| compound | symmetry | method | result | measured |
|---|---|---|---|---|
| CrHfSi | Pnma | r²SCAN | calculated density 9.04 g/cm^3; energy above the lowest-energy combination of other phases -27 meV per atom; cohesive energy of the solid 5.44 eV/atom; N(E$_F$) 0.53 per eV per atom | - |
| mercury(II) bromide iodide | P2$_1$ | r2SCAN+rVV10 | calculated density 6.33 g/cm^3; energy above the lowest-energy combination of other phases 10 meV per atom; cohesive energy of the solid 1.65 eV/atom | - |
| Na2ZnO2 | P21/c | r²SCAN | calculated density 3.55 g/cm^3; energy above the lowest-energy combination of other phases 23 meV per atom; cohesive energy of the solid 3.38 eV/atom | - |
| lead(II) oxide | Cmce | r2SCAN+rVV10 | calculated density 8.44 g/cm^3; energy above the lowest-energy combination of other phases 39 meV per atom; cohesive energy of the solid 4.17 eV/atom | PbO (litharge, P4/nmm): density = 9.334 g/cm³ (300 K, X-ray cell volume); PbO (phase not stated): cohesive energy = 661.5 kJ/mol (298 K) |
| HgSe | C2/c | r2SCAN+D4 | calculated density 8.40 g/cm^3; energy above the lowest-energy combination of other phases 38 meV per atom | HgSe (F-43m): density = 8.38 g/cm³ |
| Co$_2$ILa$_2$ | P6$_3$/mmc | PBE | calculated density 6.77 g/cm^3; energy above the lowest-energy combination of other phases -92 meV per atom; cohesive energy of the solid 4.57 eV/atom; N(E$_F$) 0.93 per eV per atom | - |
| RbLa2Br4Cl | I4/mcm | r²SCAN | calculated density 4.69 g/cm^3; energy above the lowest-energy combination of other phases 43 meV per atom; cohesive energy of the solid 4.01 eV/atom | - |
| HoPt2Ge2 | P21/c | PBE | calculated density 12.36 g/cm^3; N(E$_F$) 0.37 per eV per atom | - |